With AM05+SOC, we obtain for zinc-blende SnC a ΔE_mix vs. Fd-3m C and Fd-3m Sn of 775.0 meV per atom.